Simulation summary

We ran r2SCAN on a Zn atom (bonded to 4 O; 2.48 Å from the defect) at interstitial H (charge -1; as a hydroxyl; nearest metals Zn at 2.5 Å, Ga at 2.5 Å, Zn at 2.6 Å, Zn at 2.7 Å and Zn at 3.0 Å) in amorphous Ga-Zn-O with Ga:Zn = 1:2 (remark: not checked against measurements; a learned potential made the glass; metals trap two of the electrons, and in HSE06 such forms are almost never as stable as charge +1; includes a lasting rearrangement of the glass; without the cell's charged background, about 0.2 eV higher per unit of positive charge; with the core hole its sign may differ) and found that its Zn 1s XPS binding energy shift (initial-state approximation) referenced to the mean of all Zn sites in the defect-free film is 0.23 eV and its initial-state Zn 1s core-level binding energy shift relative to the same atom in the defect-free structure is -0.02 eV.
We ran r2SCAN on a Zn atom (bonded to 4 O; 3.86 Å from the defect) at interstitial H (charge -1; as H on metal; nearest metals Zn at 1.7 Å, Zn at 1.7 Å, Ga at 2.5 Å, Ga at 3.1 Å and Ga at 3.3 Å) in amorphous Ga-Zn-O with Ga:Zn = 2:1 (remark: not checked against measurements; a learned potential made the glass; usually not the lowest form at this charge; includes a lasting rearrangement of the glass; without the cell's charged background, about 0.2 eV higher per unit of positive charge; with the core hole its sign may differ) and found that its Zn 1s XPS binding energy shift (initial-state approximation) referenced to the mean of all Zn sites in the defect-free film is -0.24 eV and its initial-state Zn 1s core-level binding energy shift relative to the same atom in the defect-free structure is -0.06 eV.
We ran r2SCAN on a Zn atom (bonded to 3 O; 3.63 Å from the defect) at interstitial H (charge +1; as a hydroxyl; nearest metals Ga at 2.4 Å, In at 2.5 Å, Zn at 2.6 Å, Zn at 2.7 Å and In at 3.2 Å) in amorphous In-Ga-Zn-O (In:Ga:Zn = 2:1:3) (remark: not checked against measurements; a learned potential made the glass; includes a lasting rearrangement of the glass; without the cell's charged background, about 0.2 eV higher per unit of positive charge; with the core hole its sign may differ) and found that its Zn 1s XPS binding energy shift (initial-state approximation) referenced to the mean of all Zn sites in the defect-free film is 1.00 eV and its initial-state Zn 1s core-level binding energy shift relative to the same atom in the defect-free structure is 0.01 eV.
We ran r2SCAN on a Zn atom (neighbours O at 1.89, 1.90 and 1.91 Å; nearest metal Ga at 2.88 Å; 2.32 Å from the defect) at an O vacancy (charge +2; the missing O was bonded to 1 Ga and 3 Zn; nearest metals Zn at 2.3 Å, Zn at 2.4 Å, Zn at 2.5 Å, Ga at 3.1 Å and Zn at 3.4 Å) in amorphous Ga-Zn oxide (Ga:Zn = 1:5) (remark: not checked against measurements; a learned potential made the glass; includes a lasting rearrangement of the glass; without the cell's charged background, about 0.2 eV higher per unit of positive charge; with the core hole its sign may differ) and found that its Zn 1s XPS binding energy shift (initial-state approximation) referenced to the mean of all Zn sites in the defect-free film is 1.09 eV and its initial-state Zn 1s core-level binding energy shift relative to the same atom in the defect-free structure is 1.06 eV.
We ran r2SCAN on a Zn atom (bonded to 4 O; 3.65 Å from the defect) at an O vacancy holding one H (charge -1; as H on metal; the missing O was bonded to 2 In and 1 Ga; nearest metals Ga at 1.6 Å, In at 1.7 Å, In at 2.4 Å, Zn at 3.3 Å and Zn at 3.7 Å) in amorphous In-Ga-Zn oxide (In:Ga:Zn = 5:1:6) (remark: not checked against measurements; a learned potential made the glass; it may ionize in a larger cell; metals trap two of the electrons, and in HSE06 such forms are almost never as stable as charge +1; without the cell's charged background, about 0.2 eV higher per unit of positive charge; with the core hole its sign may differ) and found that its Zn 1s XPS binding energy shift (initial-state approximation) referenced to the mean of all Zn sites in the defect-free film is -0.15 eV and its initial-state Zn 1s core-level binding energy shift relative to the same atom in the defect-free structure is 0.02 eV.
When a Zn atom (bonded to 4 O; 2.75 Å from the defect) at interstitial H (charge -1; as a hydroxyl; nearest metals Zn at 2.5 Å, Zn at 2.5 Å, Zn at 2.5 Å, Zn at 2.8 Å and Ga at 3.2 Å) in amorphous In-Ga-Zn oxide (In:Ga:Zn = 1:1:4) is calculated with r2SCAN (remark: not checked against measurements; a learned potential made the glass; it may ionize in a larger cell; metals trap two of the electrons, and in HSE06 such forms are almost never as stable as charge +1; without the cell's charged background, about 0.2 eV higher per unit of positive charge; with the core hole its sign may differ), the Zn 1s XPS binding energy shift (initial-state approximation) referenced to the mean of all Zn sites in the defect-free film is -0.09 eV and the initial-state Zn 1s core-level binding energy shift relative to the same atom in the defect-free structure is 0.00 eV.
We ran r2SCAN on a Zn atom (bonded to 4 O; 3.81 Å from the defect) at an O vacancy (charge +2; the missing O was bonded to 2 In and 2 Zn; nearest metals Zn at 2.3 Å, Zn at 2.3 Å, In at 2.7 Å, In at 3.0 Å and Zn at 3.0 Å) in amorphous In-Zn-O with In:Zn = 1:2 (remark: not checked against measurements; a learned potential made the glass; without the cell's charged background, about 0.2 eV higher per unit of positive charge; with the core hole its sign may differ) and found that its Zn 1s XPS binding energy shift (initial-state approximation) referenced to the mean of all Zn sites in the defect-free film is -0.14 eV and its initial-state Zn 1s core-level binding energy shift relative to the same atom in the defect-free structure is -0.05 eV.
We ran r2SCAN on a Zn atom (bonded to 5 O and 1 H; to 5 O without the defect; 1.77 Å from the defect) at interstitial H (charge -1; as H on metal; nearest metals Zn at 1.7 Å, Zn at 1.8 Å, Zn at 2.4 Å, Zn at 3.0 Å and Zn at 3.3 Å) in amorphous In-Zn-O with In:Zn = 1:3 (remark: not checked against measurements; a learned potential made the glass; it may ionize in a larger cell; usually not the lowest form at this charge; without the cell's charged background, about 0.2 eV higher per unit of positive charge; with the core hole its sign may differ) and found that its Zn 1s XPS binding energy shift (initial-state approximation) referenced to the mean of all Zn sites in the defect-free film is -0.07 eV and its initial-state Zn 1s core-level binding energy shift relative to the same atom in the defect-free structure is 0.12 eV.
When a Zn atom (bonded to 4 O; 2.42 Å from the defect) at an O vacancy holding two H (charge +2; as one H on metal and a hydroxyl; the missing O was bonded to 4 In; nearest metals In at 1.9 Å, In at 2.4 Å, In at 2.5 Å, In at 2.9 Å and Zn at 3.5 Å) in amorphous In-Zn-O with In:Zn = 2:1 is calculated with r2SCAN (remark: not checked against measurements; a learned potential made the glass; without the cell's charged background, about 0.2 eV higher per unit of positive charge; with the core hole its sign may differ), the Zn 1s XPS binding energy shift (initial-state approximation) referenced to the mean of all Zn sites in the defect-free film is -0.26 eV and the initial-state Zn 1s core-level binding energy shift relative to the same atom in the defect-free structure is 0.21 eV.